| compound | system | functional | remark | result | measured |
|---|---|---|---|---|---|
| wurtzite ZnO alloyed with Be at 8.33% of the cation sites | (0001) film at -3% biaxial strain, one quasi-random Zn44Be4O48 cell | r2SCAN | not checked against measurements | lattice parameter a 3.092 Å; c 5.282 Å | - |
| (Zn, Zr)-codoped GaN in the rocksalt structure (16.7% and 16.7% of cation sites, respectively) | stress-free, one quasi-random Ga32Zn8Zr8N48 cell | PBEsol | not checked against measurements | lattice parameter a 4.316 Å | - |
| perovskite SrTiO3/BaTiO3 (001) superlattice | 3 and 1 cation planes in turn, stress-free, space group Pc, pseudocubic axes a ≤ b | PBEsol | not checked against measurements | lattice parameter a 3.916 Å; unit-cell dimension b 3.916 Å; lattice constant c 3.920 Å; formula-unit volume 60.11 Å^3; average cation–anion–cation bond angle between linked octahedra 173.4 degrees; max. cell-angle deviation from 90° 0.1 degrees | - |
| 1T-cobalt ditelluride | - | r2SCAN | without dispersion, so weakly bound layers or chains may lie too far apart | lattice parameter a 3.763 Å; lattice constant c 5.673 Å | a = 3.784, c = 5.403 Å (CdI2 type, quenched) |
| vacancy-compensated Zn-doped wurtzite AlN (Zn on 18.8% of cation sites, vacancies on 6.25% of N sites) | stress-free, one quasi-random Al39Zn9N45 cell | LDA | not checked against measurements | lattice parameter a 3.131 Å; c 5.000 Å | - |
| perovskite cell of 8 BaTiO3 units with 5 of its titanium atoms replaced by zirconium | one quasi-random cell, stress-free, space group Amm2, pseudocubic axes a ≤ b ≤ c | r2SCAN+rVV10 | not checked against measurements; functionals give different space groups | lattice parameter a 4.099 Å; unit-cell dimension b 4.146 Å; lattice constant c 4.146 Å; formula-unit volume 70.47 Å^3; average cation–anion–cation bond angle between linked octahedra 176.2 degrees; max. cell-angle deviation from 90° 0.1 degrees | - |
| polar orthorhombic (Pca21) Hf0.5Zr0.5O2 with Gd on 6.25% of the cation sites and compensating vacancies on 1.56% of the O sites | (001) film at -3% biaxial strain, one quasi-random Hf15Zr15Gd2O63 cell | PBEsol | not checked against measurements | lattice parameter a 5.101 Å; cell length b 4.901 Å; c 5.198 Å | - |
| anion-substituted WZ Al0.67Sc0.33N ([P] = 8.33% of anions) | stress-free, one quasi-random Al32Sc16P4N44 cell | LDA | not checked against measurements | lattice parameter a 3.295 Å; c 5.032 Å | - |
| zinc blende ZnO with uncompensated vacancies on 6.25% of the O sites | stress-free, Zn48O45 cell | r2SCAN | not checked against measurements | lattice parameter a 4.510 Å | - |
| perovskite KTaO3 | (001) film at -1% biaxial strain, space group P4mm, pseudocubic axes a ≤ b | PBEsol | not checked against measurements | lattice parameter a 3.947 Å; unit-cell dimension b 3.947 Å; lattice constant c 4.013 Å; formula-unit volume 62.51 Å^3; average cation–anion–cation bond angle between linked octahedra 177.3 degrees | - |
| zinc blende AlN with B on 20.8% of the cation sites | stress-free, one quasi-random Al38B10N48 cell | r2SCAN | not checked against measurements | lattice parameter a 4.225 Å | - |
| (Na, Ga)-codoped ZnO in the rocksalt structure (25% and 25% of cation sites, respectively) | stress-free, one quasi-random Zn24Na12Ga12O48 cell | r2SCAN | not checked against measurements | lattice parameter a 4.306 Å | - |